Simulation summary

r²SCAN run on β-Ga2O3 in C2/m, Si replacing Ga, tetrahedral Ga site, charge +1 finished: distance from Si to O (the 3 nearest O) = 1.65 Å, stretching force constant between Si and O (the 3 nearest O) = 19.9 eV/Å², distance from Si to O (the 4th nearest O) = 1.66 Å, stretching force constant between Si and O (the 4th nearest O) = 18.0 eV/Å²
r²SCAN run on α-Al2O3, Si replacing Al, charge -1 finished: distance from Si to O (the nearest O) = 1.82 Å, stretching force constant between Si and O (the nearest O) = 5.0 eV/Å², distance from Si to O (the 2nd nearest O) = 1.87 Å, stretching force constant between Si and O (the 2nd nearest O) = 2.9 eV/Å², distance from Si to O (the 3rd nearest O) = 2.02 Å, stretching force constant between Si and O (the 3rd nearest O) = -0.1 eV/Å²